Calculated properties

[r2SCAN] Ni₁₂Sb₃Sn in P4/mmm, No. 123: optical dielectric constant (real part, 633 nm) = -11, dielectric loss factor ε″ at 633 nm wavelength = 19
[r2SCAN] PdRu₂Sc₃Sn₃ in P6̄2m, No. 189: optical dielectric constant (real part, 633 nm) = 6.8, dielectric loss factor ε″ at 633 nm wavelength = 17
[r2SCAN] AuCa₃Pt₈ in R3m, No. 160: optical dielectric constant (real part, 633 nm) = -6.2, dielectric loss factor ε″ at 633 nm wavelength = 19
[r2SCAN] AuSr in Pnma, No. 62: optical dielectric constant (real part, 633 nm) = -7.0, dielectric loss factor ε″ at 633 nm wavelength = 7.6